Task: estimate the r2SCAN+D3(BJ) result for Li2CS3 (P21/m).
Answer: average distance from the Li site to its 5 nearest neighbors 2.612 Å